DFT results

According to LAK on r2SCAN geometries, a Zn atom (neighbours O at 1.94, 1.95, 1.97 and 1.99 Å; nearest metal Ga at 2.83 Å; 2.58 Å from the defect) at interstitial H (charge 0; as H on metal; nearest metals Zn at 1.8 Å, Zn at 1.8 Å, Zn at 2.0 Å, Zn at 2.6 Å and Ga at 2.8 Å) in amorphous Ga-Zn oxide (Ga:Zn = 1:2) (remark: a learned potential made the glass; the structure isn't a minimum in HSE06; this form is never the stable one in HSE06) has a s contribution to the local spin moment in the PAW sphere of -0.002 electrons, a p-orbital spin population in the atom's PAW sphere of -0.003 electrons and an atomic d spin population ρd within the PAW radius of 0.002 electrons.

At the rev-vdW-DF2 level, the dissociation of adsorbed NHN into adsorbed N₂ and H on Rh(111) (remark: not checked against measurements) shows a reaction energy with each species adsorbed separately of -1.06 eV.

According to RPBE on r2SCAN+rVV10 geometries, one Sb atom on free-standing monolayer 1H-MoS2 with a 21.8° tilt boundary of pentagons and heptagons, with Mo-Mo bonds (remark: not checked against measurements; the saddle is unconfirmed) has an energy barrier for passing through the monolayer from the landing site of 2.58 eV.

According to r2SCAN+rVV10//rev-vdW-DF2, an adlayer of MeCp on Ir(211) (1.82 nm² cell) (remark: not checked against measurements) has a mean energy of formation per adsorbate from CH₄(g) and H₂(g) at 0.5 per nm² of 3.98 eV, a mean energy of formation per adsorbate from CH₄(g) and H₂(g) at 1.1 per nm² of 4.02 eV, a mean energy of formation per adsorbate from CH₄(g) and H₂(g) at 1.6 per nm² of 4.16 eV, a mean energy of formation per adsorbate from CH₄(g) and H₂(g) at 2.2 per nm² of 4.26 eV, a mean energy of formation per adsorbate from CH₄(g) and H₂(g) at 2.7 per nm² of 4.69 eV and a mean energy of formation per adsorbate from CH₄(g) and H₂(g) at 3.3 per nm² of 5.13 eV.